{"formula": "LaInSc2O6", "sg": "R3", "xc": "MACE-MPA-0 (machine-learned potential)", "volume [Å³ per atom]": 15}